Computed values

## Lu(CH$_3$ON)$_2$(HCO$_2$)$_3$ [C2, no. 5]
r²SCAN results
elastic constant C$_{11}$: 81.6 GPa
elastic constant C$_{12}$: 33.3 GPa
elastic constant C$_{13}$: 31.3 GPa
elastic constant C$_{22}$: 47.3 GPa
elastic constant C$_{23}$: 27.1 GPa
elastic constant C$_{33}$: 70.4 GPa

## Sr(VO)$_2$(PO$_4$)$_2$·4H$_2$O [Cc, no. 9]
HSE06 results
largest unsigned sphere-projected magnetic moment among vanadium sites: 0.72 μB
largest unsigned sphere-projected magnetic moment among oxygen sites: 0.11 μB

## Ba$_4$AgAuO [Cmcm, no. 63]
r²SCAN results
bare conduction-electron plasma energy E$_p$: 2.26 eV
smallest principal Drude plasma energy ħω_p: 1.55 eV
plasmonic figure of merit −ε′/ε″ at 633 nm: 0.33
solar absorptivity of the opaque material: 49 %
T$_{vis}$ of a 10 nm film: 61 %
spectral extent of optical hyperbolicity: 0.00 eV

## tribarium silicate [P$\bar{4}$3m, no. 215]
GW (G0W0@r²SCAN) results
calculated bandgap: 4.95 eV

## Ta$_2$Cr$_4$Zn$_3$N$_3$ [C2/c, no. 15]
r²SCAN results
formation enthalpy: -0.48 eV per atom

## Mg$_2$MnSbO$_6$ [P2$_1$/m, no. 11]
r²SCAN+U results
per-atom electron population of the occupied O(2p) states: 5.2
occupied O 2p band centre relative to the VBM: -3.37 eV

## FeAlF$_6$ [R$\bar{3}$, no. 148]
GW (G0W0@r²SCAN) results
calculated bandgap: 6.95 eV

## Tl$_2$BaWF$_8$ [P$\bar{1}$, no. 2]
HSE06 results
calculated bandgap: 2.21 eV

## Ba$_3$UZrS$_6$ [R$\bar{3}$c, no. 167]
r²SCAN+rVV10 results
magnitude of m$_s$(U) with SOC: 2.30 μB

## InPaBr6 [C2/m]
r²SCAN+rVV10 results
formation enthalpy: -1.37 eV per atom

## Hf$_2$BiP [P6$_3$/mmc, no. 194]
r²SCAN results
ε″ (interband, 0.5 eV): 53
ε″ (interband, 0.75 eV): 43
ε″ (interband, 1 eV): 34
ε″ (interband, 1.25 eV): 27
ε″ (interband, 1.5 eV): 23
ε″ (interband, 2 eV): 16

## Gd$_4$Ni$_6$Al$_{23}$ [C2/m, no. 12]
r²SCAN results
shear modulus μ: 71.4 GPa
Young's modulus (Y): 175 GPa
Poisson's coefficient ν: 0.22
mass per unit volume: 4.95 g/cm^3
hydrostatic bulk modulus: 105 GPa
Ranganathan–Ostoja-Starzewski anisotropy index: 0.27

## KRaBiTeO$_6$ [P4/nmm, no. 129]
HSE06 results
calculated bandgap: 2.53 eV

## Ga2TeSeS [Cc, #9]
r²SCAN+rVV10 results
energy above the ground-state hull: 45 meV atom⁻¹
cohesive energy E$_c$: 3.47 eV per atom
mass per unit volume: 4.74 g/cm^3
spin-orbit-corrected formation energy per atom: -0.596 eV per atom

## Sc2NiSn6 [Cmmm]
r²SCAN results
per-atom electron population of the occupied Sn(5p) states: 2.7
occupied Sn 5p band center relative to the Fermi level: -3.31 eV

## GaTeBr [Cmc21]
r²SCAN+rVV10 results
cell volume per atom: 30.9 A^3/atom